DFT-r2SCAN run on Mg₄YZn₂ [P4₂/mnm] finished: volume-normalised absorption cross-section of a small spherical particle in water over 400–700 nm = 17 μm²/μm³, volume-normalised absorption cross-section of a small spherical particle in water over 700–1350 nm = 3.4 μm²/μm³
DFT-r2SCAN run on ZrNiPtIn [F-43m] finished: volume-normalised absorption cross-section of a small spherical particle in water over 400–700 nm = 14 μm²/μm³, volume-normalised absorption cross-section of a small spherical particle in water over 700–1350 nm = 8.6 μm²/μm³
DFT-r2SCAN run on Ru2VGa [Fm-3m] finished: volume-normalised absorption cross-section of a small spherical particle in water over 400–700 nm = 4.7 μm²/μm³, volume-normalised absorption cross-section of a small spherical particle in water over 700–1350 nm = 0.91 μm²/μm³
r²SCAN+rVV10 run on Ba₂CaIr [Immm] finished: volume-normalised absorption cross-section of a small spherical particle in water over 400–700 nm = 24 μm²/μm³, volume-normalised absorption cross-section of a small spherical particle in water over 700–1350 nm = 8.4 μm²/μm³
DFT-r2SCAN run on MnPtTi₂ [Fm3̄m] finished: volume-normalised absorption cross-section of a small spherical particle in water over 400–700 nm = 18 μm²/μm³, volume-normalised absorption cross-section of a small spherical particle in water over 700–1350 nm = 4.7 μm²/μm³
DFT-r2SCAN run on SSbU [P4/nmm] finished: volume-normalised absorption cross-section of a small spherical particle in water over 400–700 nm = 20 μm²/μm³, volume-normalised absorption cross-section of a small spherical particle in water over 700–1350 nm = 5.4 μm²/μm³
r²SCAN+rVV10 run on BiLa₃Te₂ [Immm] finished: volume-normalised absorption cross-section of a small spherical particle in water over 400–700 nm = 12 μm²/μm³, volume-normalised absorption cross-section of a small spherical particle in water over 700–1350 nm = 18 μm²/μm³
DFT-r2SCAN run on IrSi₃V₁₂ [Pmmm] finished: volume-normalised absorption cross-section of a small spherical particle in water over 400–700 nm = 11 μm²/μm³, volume-normalised absorption cross-section of a small spherical particle in water over 700–1350 nm = 3.0 μm²/μm³
DFT-r2SCAN run on Ca₂Rh₅Si₄ [Fmmm] finished: volume-normalised absorption cross-section of a small spherical particle in water over 400–700 nm = 22 μm²/μm³, volume-normalised absorption cross-section of a small spherical particle in water over 700–1350 nm = 5.7 μm²/μm³
DFT-r2SCAN run on B₂IrMo₂ [Pnnm] finished: volume-normalised absorption cross-section of a small spherical particle in water over 400–700 nm = 12 μm²/μm³, volume-normalised absorption cross-section of a small spherical particle in water over 700–1350 nm = 3.1 μm²/μm³
DFT-r2SCAN run on Al₃Ge₃La [R3̄] finished: volume-normalised absorption cross-section of a small spherical particle in water over 400–700 nm = 7.8 μm²/μm³, volume-normalised absorption cross-section of a small spherical particle in water over 700–1350 nm = 2.3 μm²/μm³
DFT-r2SCAN run on Hf6NiAs2 [P-62m] finished: volume-normalised absorption cross-section of a small spherical particle in water over 400–700 nm = 14 μm²/μm³, volume-normalised absorption cross-section of a small spherical particle in water over 700–1350 nm = 4.3 μm²/μm³
DFT-r2SCAN run on YZr2Ga9 [P4/mmm] finished: volume-normalised absorption cross-section of a small spherical particle in water over 400–700 nm = 12 μm²/μm³, volume-normalised absorption cross-section of a small spherical particle in water over 700–1350 nm = 4.4 μm²/μm³
DFT-r2SCAN run on Hg₄Pt [Im3̄m] finished: volume-normalised absorption cross-section of a small spherical particle in water over 400–700 nm = 21 μm²/μm³, volume-normalised absorption cross-section of a small spherical particle in water over 700–1350 nm = 3.3 μm²/μm³
r²SCAN+rVV10 run on CuTe3 [R-3m] finished: volume-normalised absorption cross-section of a small spherical particle in water over 400–700 nm = 7.3 μm²/μm³, volume-normalised absorption cross-section of a small spherical particle in water over 700–1350 nm = 1.5 μm²/μm³
DFT-r2SCAN run on EuNiIO6 [P312] finished: volume-normalised absorption cross-section of a small spherical particle in water over 400–700 nm = 1.8 μm²/μm³, volume-normalised absorption cross-section of a small spherical particle in water over 700–1350 nm = 1.6 μm²/μm³
DFT-r2SCAN run on Ti5Ru6Al [Immm] finished: volume-normalised absorption cross-section of a small spherical particle in water over 400–700 nm = 6.5 μm²/μm³, volume-normalised absorption cross-section of a small spherical particle in water over 700–1350 nm = 1.8 μm²/μm³
DFT-r2SCAN run on AgS₅Y₆ [C2/m] finished: volume-normalised absorption cross-section of a small spherical particle in water over 400–700 nm = 43 μm²/μm³, volume-normalised absorption cross-section of a small spherical particle in water over 700–1350 nm = 4.9 μm²/μm³
DFT-r2SCAN run on InMg₅Sn₄ [P4/mmm] finished: volume-normalised absorption cross-section of a small spherical particle in water over 400–700 nm = 12 μm²/μm³, volume-normalised absorption cross-section of a small spherical particle in water over 700–1350 nm = 0.36 μm²/μm³
DFT-r2SCAN run on Ba₃Ni₂P₄ [C2/m] finished: volume-normalised absorption cross-section of a small spherical particle in water over 400–700 nm = 18 μm²/μm³, volume-normalised absorption cross-section of a small spherical particle in water over 700–1350 nm = 12 μm²/μm³
DFT-r2SCAN run on S₄Sc₃ [I4/mmm] finished: volume-normalised absorption cross-section of a small spherical particle in water over 400–700 nm = 6.8 μm²/μm³, volume-normalised absorption cross-section of a small spherical particle in water over 700–1350 nm = 18 μm²/μm³
DFT-r2SCAN run on Au₄InZn [P2₁/m] finished: volume-normalised absorption cross-section of a small spherical particle in water over 400–700 nm = 18 μm²/μm³, volume-normalised absorption cross-section of a small spherical particle in water over 700–1350 nm = 2.5 μm²/μm³
DFT-r2SCAN run on CCrInSc₂ [P4/mmm] finished: volume-normalised absorption cross-section of a small spherical particle in water over 400–700 nm = 13 μm²/μm³, volume-normalised absorption cross-section of a small spherical particle in water over 700–1350 nm = 7.3 μm²/μm³
DFT-r2SCAN run on Pt₄Y [Imma] finished: volume-normalised absorption cross-section of a small spherical particle in water over 400–700 nm = 14 μm²/μm³, volume-normalised absorption cross-section of a small spherical particle in water over 700–1350 nm = 4.1 μm²/μm³